Simulation summary

a 4-layer stack of H-MoTe2 in AbA CaC AbA BcB stacking, sites lettered from the bottom, anions in capitals
functional: r2SCAN+rVV10
remark: not checked against measurements
layer-projected weight of the conduction band minimum (CBM) on layer 1 from the bottom: 16 %
layer-projected weight of the conduction band minimum (CBM) on layer 2 from the bottom: 48 %
layer-projected weight of the conduction band minimum (CBM) on layer 3 from the bottom: 29 %
layer-projected weight of the conduction band minimum (CBM) on layer 4 from the bottom: 7 %

4-layer MoSe2 with AbA BcB CaC AcA stacking, anion positions in capital letters, lowest atomic plane first
functional: r2SCAN+rVV10
remark: not checked against measurements
layer-projected weight of the conduction band minimum (CBM) on layer 1 from the bottom: 24 %
layer-projected weight of the conduction band minimum (CBM) on layer 2 from the bottom: 39 %
layer-projected weight of the conduction band minimum (CBM) on layer 3 from the bottom: 27 %
layer-projected weight of the conduction band minimum (CBM) on layer 4 from the bottom: 10 %